Calculated properties

| formula | space group | theory | average Grüneisen parameter at 300 K (r2SCAN) |
|---|---|---|---|
| orthorhombic Al2ZrO5 | No. 59 | r²SCAN, quasi-harmonic to first order | 1.36 |